Computed values

## Ca2Pt3AuGe4 [P-4m2], v_{Ge}^{0} center (site 2 of 3), 30-atom supercell, elemental reference states
hybrid DFT (HSE06) results
remark: doubtful: it includes the strain energy of another functional's geometry
formation energy E_f: 1.16 eV

## Sr5Si4, (010) film, about 7 Å thick, with La for the outermost Sr
hybrid DFT (HSE06) results
calculated band gap: 0.00 eV

## GdScO3 [Pnma]
DFT (r2SCAN) results
elastic-constant Debye temperature TD: 522.1 K

## TiVO4 [P2_1/m], P_{O} center (site 4 of 4), site fraction 1/16
DFT (r2SCAN) results
cell spin magnetic moment: 3 Bohr magnetons
maximum atom-resolved spin moment: 0.811 Bohr magnetons

## Ti3CN2 [P4/nmm], neutral Ti vacancy (next to 6 N), 48-atom cell
optB88-vdW results
density of states within about 0.4 eV of the Fermi energy: 0.319 states/eV per atom

## Al5GaNP3As2 [Pm]
WC results
remark: doubtful: the gap is so narrow that the bands may be crossed or inverted
calculated band gap: 0.10 eV

## Zr8N2O(010) surface [C2/m], 3.8 Å thick film
DFT (PBEsol) results
workfunction: 3.25 eV

## Sc2Co3Ga [R-3m], v_{Ga}^{0} center, cell size N_atoms = 24
DFT (PBEsol) results
density of states within about 0.4 eV of the Fermi energy: 1.100 states/eV per atom
spin polarization near the Fermi level: -36.10 %
cell spin magnetic moment: 5.879 Bohr magnetons
maximum atom-resolved spin moment: 0.833 Bohr magnetons

## PtPd8Sn2(001) surface [Immm], 11.8 Å thick film
DFT (r2SCAN) results
density of states within about 0.2 eV of the Fermi energy: 0.529 states/eV per atom

## L12 MnNi3, Ti_{Mn} center, site fraction 1/8
optPBE-vdW results
remark: doubtful: it includes the strain energy of another functional's geometry
substitutional energy: -1.43 eV

## RhCo4(10-11) surface [R-3m], 8.8 Å thick film
DFT (r2SCAN) results
remark: doubtful: it includes the strain energy of another functional's geometry
surface energy σ: 2.40 J/m2

## Sr2Ir2InSi [P4mm], Ba substituting for Sr (9-fold site), 1 in 8
BEEF-vdW results
substitutional energy: 0.18 eV

## Al2Te2ClI [P1]
rev-vdW-DF2 results
hole effective mass (harmonic mean over directions): 0.582 m₀

## Ti3Cu2 [I4/mmm]
DFT (LDA) results
density of states within about 0.2 eV of the Fermi energy: 1.092 states/eV per atom

## TaPd12Sn3 [P4/mmm], Sb substituting for Sn (site 2 of 2), 1 in 6
PET-OMAD-S (machine-learned potential) results
substitutional energy: 0.61 eV

## LiLuNiGe(110) surface [F-43m], 4.3 Å thick film
DFT (r2SCAN) results
workfunction: 3.19 eV

## Nb5S4 [I4/m]
DFT (r2SCAN) results
mean atomic volume: 17.3 Å³ per atom

## Ba2Ir2AlIn7 [P2/m]
PET-OMat-S (machine-learned potential) results
isotropic aggregate VS: 1.876 km s⁻¹
elastic-constant Debye temperature TD: 211.0 K

## Ir2Pt [P-3m1], (0001) surface, 20.0 Å film
DFT (r2SCAN) results
density of states within about 0.2 eV of the Fermi energy: 1.247 states/eV per atom

## IrAl3 [P6_3/mmc]
DFT (PBEsol) results
density of states within about 0.4 eV of the Fermi energy: 0.228 states/eV per atom

## Sc2Fe3Si(10-10) surface [P6_3/mmc], 4.2 Å thick film
PBEsol+DMFT results
maximum long-time d-shell magnetic moment in the paramagnetic phase: 2.320 Bohr magnetons
instantaneous d-shell moment (maximum over sites): 2.557 Bohr magnetons

## YAP (YAlO3), Hg_{Al} center, site fraction 1/8
DD-RSH-CAM results
calculated largest gap near EF: 4.400 eV
calculated occupied-unoccupied gap: 2.865 eV
cell spin magnetic moment: 1 Bohr magnetons
maximum atom-resolved spin moment: 0.284 Bohr magnetons

## Mn3GaVSe8 [R3m], Va_{Se}^{0} center (next to 1 Ga, 2 Mn and 1 V), cell size N_atoms = 26
DFT (PBEsol) results
remark: doubtful
density of states within about 0.4 eV of the Fermi energy: 0.500 states/eV per atom
spin polarization near the Fermi level: -15.02 %
cell spin magnetic moment: 13.56 Bohr magnetons
maximum atom-resolved spin moment: 2.847 Bohr magnetons

## Pd3CuIn2 [P4/mmm]
PET-OMat-S (machine-learned potential) results
mean atomic volume: 16.5 Å³ per atom